Calculated properties

## Co2VIn (Fm-3m)
r2SCAN results
energy of formation: -0.01 eV/atom

## CsBa4O4 (I4/m)
r2SCAN results
energy of formation: -2.33 eV/atom

## BaPbTe2 (Fd-3m)
r2SCAN results
energy of formation: -1.28 eV/atom

## HfNb2O7 (Pa-3)
r2SCAN results
energy of formation: -3.08 eV/atom

## HfSn3O8 (Pmn21)
r2SCAN results
energy of formation: -2.34 eV/atom

## RuPdZnIn (F-43m)
r2SCAN+rVV10 results
energy of formation: -0.27 eV/atom

## Nb2CuAl3 (R-3m)
r2SCAN results
energy of formation: -0.49 eV/atom

## TiNiPd2 (P4/mmm)
r2SCAN results
energy of formation: -0.54 eV/atom